First-principles data

Q: What does r2SCAN+U+rVV10 give for the (10-1) surface of InMoO3 (P21/m)?
A: The surface energy γ is 1.14 J/m2.

Q: What does r2SCAN give for a (2 2 1)-oriented surface of Y2CdGe2 (P4/mbm, No. 127)?
A: The surface energy γ is 1.19 J/m2.

Task: estimate the r2SCAN result for the (10-10) surface of Gd2Tl (P63/mmc).
Answer: surface energy γ 1.02 J/m2

Task: estimate the r2SCAN result for a (0 0 1)-oriented surface of Ni5SiB (P4/mmm, No. 123).
Answer: surface energy γ 2.37 J/m2

Q: What does r2SCAN+rVV10 give for a (1 1 0)-oriented surface of Y3Cu3Sb4 (I-43d, No. 220)?
A: The surface energy γ is 1.29 J/m2.

Q: What does r2SCAN give for a (0 0 1)-oriented surface of Sn4OF6 (P212121, No. 19)?
A: The surface energy γ is 0.17 J/m2.

Q: What does r2SCAN+U+rVV10 give for a (0 1 0)-oriented surface of CuMnVO4 (Cmcm, No. 63)?
A: The surface energy γ is 0.72 J/m2.

Q: What does r2SCAN give for a (2 1 1)-oriented surface of Cr3Si-type Mo3Al?
A: The surface energy γ is 3.08 J/m2.

Q: What does r2SCAN give for a (1 1 -1)-oriented surface of MgRuO4 (P2/c, No. 13)?
A: The surface energy γ is 0.86 J/m2.

Task: estimate the r2SCAN+U result for a (1 0 2)-oriented surface of melilite-type Ba2MnGe2O7.
Answer: surface energy γ 0.90 J/m2

Q: What does r2SCAN give for a (2 0 1)-oriented surface of HfTaC (Pnma, No. 62)?
A: The surface energy γ is 2.67 J/m2.

Q: What does r2SCAN+rVV10 give for a (1 0 -1)-oriented surface of Ti6ON5 (C2/m, No. 12)?
A: The surface energy γ is 1.80 J/m2.

Q: What does r2SCAN+rVV10 give for a (0001)-oriented surface of HgSn4S8 (R-3m, No. 166)?
A: The surface energy γ is 0.12 J/m2.

Task: estimate the r2SCAN result for a (1 1 0)-oriented surface of Y8C3O2 (C2/m, No. 12).
Answer: surface energy γ 1.17 J/m2

Task: estimate the r2SCAN result for the (10-10) surface of ScCd3 (P63/mmc).
Answer: surface energy γ 0.81 J/m2

Q: What does r2SCAN+rVV10 give for the (001) surface of La2YO3 (C2/m)?
A: The surface energy γ is 1.31 J/m2.

Task: estimate the r2SCAN result for the (20-21) surface of Sc3SiN2 (P63/mmc).
Answer: surface energy γ 1.53 J/m2

Task: estimate the r2SCAN+D4 result for a (0001)-oriented surface of SbTe (P-3m1, No. 164).
Answer: surface energy γ 0.13 J/m2

Q: What does r2SCAN give for a (11-20)-oriented surface of CuGePSe (R3m, No. 160)?
A: The surface energy γ is 0.56 J/m2.

Q: What does r2SCAN give for the (10-10) surface of MgPt6Al8 (R-3)?
A: The surface energy γ is 1.51 J/m2.

Q: What does r2SCAN+rVV10 give for a (10-11)-oriented surface of CdZn4Te5 (P3m1, No. 156) (remark: may be polar)?
A: The surface energy γ is 0.46 J/m2.

Task: estimate the r2SCAN result for the (100) surface of HfZr4N (C2/c).
Answer: surface energy γ 1.96 J/m2

Task: estimate the r2SCAN result for the (11-1) surface of RhSn7W8O32 (C2).
Answer: surface energy γ 0.40 J/m2

Task: estimate the r2SCAN result for a (1 3 0)-oriented surface of Sm2Ta3O8S2 (Pbam, No. 55).
Answer: surface energy γ 1.22 J/m2

Q: What does r2SCAN give for the (10-1) surface of Y5Ir2O12 (C2/m)?
A: The surface energy γ is 1.31 J/m2.

Q: What does r2SCAN give for a (0 1 1)-oriented surface of Mn4Fe3Al2 (P-1, No. 2)?
A: The surface energy γ is 1.80 J/m2.

Task: estimate the r2SCAN result for the (101) surface of HfNb2Re (Immm).
Answer: surface energy γ 2.73 J/m2

Q: What does r2SCAN give for a (1 1 2)-oriented surface of Cu6Al5 (Cmmm, No. 65)?
A: The surface energy γ is 1.09 J/m2.

Q: What does r2SCAN+rVV10 give for a (0 0 1)-oriented surface of Ba2MnTe3 (Pnma, No. 62)?
A: The surface energy γ is 0.49 J/m2.

Q: What does r2SCAN give for a (1 0 1)-oriented surface of LaNiAsH (P4/nmm, No. 129) (NSP calculation)?
A: The surface energy γ is 0.99 J/m2.

Q: What does r2SCAN give for a (11-20)-oriented surface of V2Ru3In (P-3m1, No. 164)?
A: The surface energy γ is 2.03 J/m2.

Q: What does r2SCAN give for the (310) surface of VCr (Pm-3m)?
A: The surface energy γ is 2.61 J/m2.